First-principles data

At the r²SCAN+rVV10 level, the reaction [C2H6N]* + HfCp2Me2 → Me* + [C2H6N]Hf(C5H5)2Me (HfCp2Me2 = bis(cyclopentadienyl)dimethylhafnium) at a full inhibitor layer of bis(dimethylamino)dimethylsilane (bound by SiMe2(NMe2)2 → SiC4H12N* + C2H6N*; 1.3 per nm²) on bare W(110) (1.48 nm² cell) shows an atoms-in-molecules (AIM) charge of the reacting W atom at the transition state of 0.24 e, an atoms-in-molecules (AIM) charge of the reacting N atom at the transition state of -1.15 e, an atoms-in-molecules (AIM) charge of the reacting Hf atom at the transition state of 2.12 e and an atoms-in-molecules (AIM) charge of the reacting C atom at the transition state of -0.48 e.
According to transition-state theory on rev-vdW-DF2//r²SCAN+rVV10, tricarbonyl(trimethylenemethane)ruthenium adsorbed on a full inhibitor layer of butylphosphonic acid (bound by BuPO3H2 + OH* → PC4H10O3* + H2O; 3.4 per nm²) on a-TiO₂ with an OH site density of 4.1 sites/nm² (1.46 nm² slab cell, gas phase at 10 Pa) (remark: not checked against measurements; one patch of a glass that a learned potential made; with estimated vibrations) has a log10 of the equilibrium fractional coverage of the molecular (non-dissociated) precursor state at 250 °C, ignoring its reactions of -8.2.
According to scalar-relativistic PBE0, an isolated pair of neutral Ba and Os atoms (lowest electronic state found, spin-unrestricted) (remark: unlike r2SCAN's) has a number of unpaired electrons (n_α − n_β) at r = 0.8 Å of 2.
At the HISS level, a single F-for-O substitution in an amorphous oxide with cation composition In:Ga:Zn = 1:2:1 (on a threefold-coordinated O site with Ga (1.85, 1.86 Å) and In (2.22 Å) neighbors in the pristine host) (remark: a learned potential made the glass; not checked against measurements; one site in one model) shows an energy change on filling the oxygen vacancy from ½F₂ (charge 0 before and +1 after, Fermi level at the conduction band edge, negative if favourable) of -4.88 eV and an energy change on filling the oxygen vacancy from ½F₂ (charge +2 before and +1 after, Fermi level at the conduction band edge, negative if favourable) of -4.86 eV.